Calculated properties

CaMg2Bi2 (P-3m1) (elements: metals) was studied in r²SCAN, where its lowest E_f (antisite pair) equals 1.37 eV.